DFT results

1. isolated V atom on free-standing monolayer 1H-MoS2 with one Re-for-Mo substitution: RPBE on r2SCAN+rVV10 geometries (remark: the same calculation in r2SCAN+rVV10 missed its lab check) energy at the top of the pass-through barrier, relative to the atom far from the sheet -1.03 eV, energy relative to an adatom on the pristine sheet at the transition state for passing through 0.99 eV
2. one cadmium atom on an unsupported, defect-free monolayer of 1T-PtS2: rev-vdW-DF2 on r2SCAN+rVV10 geometries (remark: the same calculation in r2SCAN+rVV10 missed its lab check; may not be converged; the highest hop lies on one face, not in the crossing) energy at the top of the pass-through barrier, relative to the atom far from the sheet 2.82 eV
3. Hf single atom + V_Se(top) in free-standing GaSe monolayer: HSE06+rVV10 on r2SCAN+rVV10 geometries (remark: the same calculation in r2SCAN+rVV10 missed its lab check; the highest hop lies on one face, not in the crossing) energy at the top of the pass-through barrier, relative to the atom far from the sheet -2.46 eV, energy relative to an adatom on the pristine sheet at the transition state for passing through -1.50 eV
4. isolated O atom on unsupported monolayer WSe2 (1H phase) with one upper-surface Se vacancy: rev-vdW-DF2 on r2SCAN+rVV10 geometries (remark: r2SCAN+rVV10 missed the one such barrier measured; the highest hop lies on one face, not in the crossing; partly strain, at r2SCAN+rVV10's lattice constant) ΔE from the free atom to the saddle point for through-sheet diffusion -1.38 eV, transition-state energy for passing through the sheet, relative to ½ O2 1.68 eV, transition-state energy for passing through, relative to an adatom on the pristine sheet 1.34 eV
5. one Cl atom on free-standing monolayer h-BN with a four-atom hole (one B and its three neighbours): RPBE-D3(0) on r2SCAN+rVV10 geometries (remark: r2SCAN+rVV10 missed the one such barrier measured; bonds of the sheet break open; partly strain, at r2SCAN+rVV10's lattice constant) ΔE from the free atom to the saddle point for through-sheet diffusion -0.85 eV, transition-state energy for passing through the sheet, relative to ½ Cl2 0.45 eV, transition-state energy for passing through, relative to an adatom on the pristine sheet -0.24 eV
6. free-standing defect-free H-phase WSe2 monolayer with one Ti adatom, at 4% biaxial tensile strain: HSE06+rVV10 on r2SCAN+rVV10 geometries (remark: the same calculation in r2SCAN+rVV10 missed its lab check; may not be converged) energy at the top of the pass-through barrier, relative to the atom far from the sheet -1.38 eV
7. one Se atom on freestanding h-BN monolayer with a V_B defect having its 3 rim sites occupied by substitutional O: HSE06-D3(BJ) on r2SCAN+rVV10 geometries (remark: r2SCAN+rVV10 missed the one such barrier measured; bonds of the sheet break open; partly strain, at r2SCAN+rVV10's lattice constant) ΔE from the free atom to the saddle point for through-sheet diffusion 3.13 eV, transition-state energy for passing through, relative to an adatom on the pristine sheet 3.61 eV
8. isolated Zr atom on substrate-free 1H-MoSe2 single layer with two side-by-side through-thickness Se divacancies: r2SCAN+rVV10 (remark: this method missed its lab check) energy at the top of the pass-through barrier, relative to the atom far from the sheet -5.92 eV, energy relative to bulk Zr at the transition state for passing through 0.04 eV, energy relative to an adatom on the pristine sheet at the transition state for passing through -3.54 eV
9. one P atom on free-standing monolayer H-phase WS2 with the closest cross-face pair of S vacancies: HSE06-D3(BJ) on r2SCAN+rVV10 geometries (remark: r2SCAN+rVV10 missed the one such barrier measured; bonds of the sheet break open; partly strain, at r2SCAN+rVV10's lattice constant) ΔE from the free atom to the saddle point for through-sheet diffusion -2.64 eV, transition-state energy for passing through, relative to an adatom on the pristine sheet -1.96 eV
10. isolated Y atom on free-standing monolayer 1H-MoS2 with one Re-for-Mo substitution: r2SCAN+rVV10 (remark: this method missed its lab check) energy at the top of the pass-through barrier, relative to the atom far from the sheet 0.40 eV, energy relative to bulk Y at the transition state for passing through 4.74 eV, energy relative to an adatom on the pristine sheet at the transition state for passing through 3.05 eV
11. one Y atom on free-standing monolayer 1T-PtS2 with two S vacancies, one in each face and as close as they can be: r2SCAN+rVV10 (remark: this method missed its lab check; the empty opening is metastable) energy at the top of the pass-through barrier, relative to the atom far from the sheet -5.97 eV, energy relative to bulk Y at the transition state for passing through -1.64 eV, energy relative to an adatom on the pristine sheet at the transition state for passing through -1.14 eV
12. free-standing defect-free H-phase MoS2 monolayer with one Ta adatom, at 2% biaxial tensile strain: rev-vdW-DF2 on r2SCAN+rVV10 geometries (remark: the same calculation in r2SCAN+rVV10 missed its lab check) energy at the top of the pass-through barrier, relative to the atom far from the sheet -2.86 eV
13. one B atom on unsupported pristine monolayer WSe2 in the 1H phase: rev-vdW-DF2 on r2SCAN+rVV10 geometries (remark: r2SCAN+rVV10 missed the one such barrier measured; bonds of the sheet break open; the top is no saddle, but the path's highest minimum; partly strain, at r2SCAN+rVV10's lattice constant) ΔE from the free atom to the saddle point for through-sheet diffusion -2.10 eV
14. one Se atom on free-standing graphene with an O-substituted divacancy (4 rim atoms replaced): rev-vdW-DF2 on r2SCAN+rVV10 geometries (remark: r2SCAN+rVV10 missed the one such barrier measured; bonds of the sheet break open; partly strain, at r2SCAN+rVV10's lattice constant) ΔE from the free atom to the saddle point for through-sheet diffusion 0.58 eV